Formula; Space group; Case; Method; Remark; E_form [eV]
CsSnGaF6; P1; neutral vacant fluorine site (Va_F) (site 1 of 6), 27-atom cell, from the pure elements; DFT-r2SCAN; doubtful: it includes the strain energy of another functional's geometry; 5.48
Co2PtNi2Al5; P4mm; neutral aluminum antisite on the nickel site (Al_Ni) (site 1 of 2), 40-atom cell, from the pure elements; r2SCAN+rVV10; doubtful: it includes the strain energy of another functional's geometry; 1.97